| Formula | Case | Functional | Remark | Segregation energy from the same defect in bulk NiSi2 (negative if bound) [eV] |
|---|---|---|---|---|
| diffusion of the interstitial H along the coincidence interface of Si-terminated NiSi2(111) with Ta-terminated WC-type TaN(0001) | matched at 7:12 surface cells, rotated by 10.9°, TaN strained by -1% and -1% | GGA-PBEsol | the same calculation in r2SCAN missed its lab check; an idealized interface | -1.67 |
| diffusion of the Si self-interstitial along the coincidence interface of Si-terminated NiSi2(111) with Ti-terminated TiN(111) | matched at 7:12 surface cells, rotated by 10.9°, TiN strained by -2.8% and -2.8% | r²SCAN | this method missed its lab check; an idealized interface; the defect's lowest form includes an antisite, and might come apart | -3.27 |